tetragonal La₅Cu₄P₄O₄Cl₂ in I4/mmm, tetragonal, r2SCAN structure | PBEsol + Boltzmann transport with a constant mean free path (remark: the same calculation in r2SCAN missed its lab check; may not be converged; so anisotropic that a polycrystal's value can lie far from the mean; numerically unsure, as it hardly conducts in one direction) | Hall carrier concentration n_H at 295 K (from the magnitude of the mean R_H): 0.124 ×10²² cm⁻³
Heusler ScNi₂Sn, r2SCAN structure | LAK + Boltzmann transport with a constant mean free path (remark: the same calculation in r2SCAN missed its lab check) | Hall carrier concentration n_H at 295 K (from the magnitude of the mean R_H): 2.40 ×10²² cm⁻³ | Hall mobility μ_H at 295 K per nanometer of mean free path: 1.92 cm²/Vs